[DFT (r2SCAN)] zinc-blende GaSb (space group F-43m), C on Sb's site, charge -1: distance from C to Ga (the 4 nearest Ga) = 2.08 Å, stretching force constant between C and Ga (the 4 nearest Ga) = 5.9 eV/Å²
[hybrid DFT (HSE06)] gallium phosphide, C dopant on a P site (CP), charge -1: distance from C to Ga (the 4 nearest Ga) = 2.04 Å, stretching force constant between C and Ga (the 4 nearest Ga) = 7.4 eV/Å²